DD-r2SCAN gives the S–vacancy complex (SO–VGa) in monoclinic Ga2O3 (on a 4-coordinated Ga (⟨Ga–O⟩ = 1.84 Å) and a 4-coordinated O (⟨O–Ga⟩ = 2.01 Å), M = 1 μB (q = +2) and 0 μB (q = +1), metastable structure at q = +2, +1) (remark: it has rearranged away from the named sites; one charge is never the lowest (negative U); the same atoms are lower as another defect; such values missed their lab check) a lattice relaxation energy in charge state +2, starting from the relaxed structure of charge state +1 of 1.29 eV, a Huang–Rhys factor for lattice relaxation after the charge-state change +1 → +2, evaluated in charge state +2 of 35, a ħω_eff, charge state q = +2, along the +2/+1 configuration coordinate of 32 meV, a lattice relaxation energy in charge state +1, starting from the relaxed structure of charge state +2 of 1.44 eV, a Huang–Rhys factor for lattice relaxation after the charge-state change +2 → +1, evaluated in charge state +1 of 36 and a ħω_eff, charge state q = +1, along the +2/+1 configuration coordinate of 36 meV. PBEsol ΔSCF on HSE06 geometries gives an N atom (bonded to 1 Al at 1.90 Å and 3 Ga at 1.95 to 2.00 Å; 3.1 Å from the defect's centre; 6.1 Å into the Al0.25Ga0.75N from the interface at the Ga face (0001) of GaN) at an N vacancy (charge 0; spin moment 1 μB; 6.1 Å into the Al0.25Ga0.75N from the interface at the Ga face (0001) of GaN) in a stack of fully strained Al0.25Ga0.75N on (0001) GaN (remark: atoms' shifts narrowly missed their lab check; one small model of the interface; the alloy is an ordered stand-in; the mean of any spin-split line; includes this model's interface dipole) a shift in the nitrogen 1s core-electron binding energy from its mean inside the pristine GaN of -0.12 eV. LC-ωPBE + transition-state theory with a kT/h prefactor predicts that trivalent Si center back-bonded to two Si atoms and one O atom near the interface of Si(001)/SiO2/Al2O3 (0.5 Å into the Si from interface 1, the upper (001) face of Si against SiO2, total charge 0, reaction: Si• + H2 → Si-H + H) (remark: one path at one site in one model; the released atom ends up bonded, not free; the same calculation in HSE06 missed its lab check) has a log10 of the forward rate constant (s⁻¹) from the ZPE-corrected barrier at 125 °C of 4.1, a log10 of the forward rate constant (s⁻¹) from the ZPE-corrected barrier at 400 °C of 7.9, a log10 k_−1 (k_−1 in s⁻¹, reverse step, ZPE-corrected) at 125 °C of 6.2 and a log10 k_−1 (k_−1 in s⁻¹, reverse step, ZPE-corrected) at 400 °C of 9.2. RPBE//rev-vdW-DF2 gives the reaction AlH(CH3)2* → AlH(CH3)* + CH3* on Al-terminated RuAl(100) precovered with 2.5 Me-amd per nm² (1.61 nm² cell, Me-amd: N,N'-dimethylacetamidinate) an activation energy from the adsorbed reactant of 0.91 eV, an E_a,rev (from separately adsorbed products) of 0.84 eV and a transition-state energy relative to the gas-phase reactant of 0.73 eV.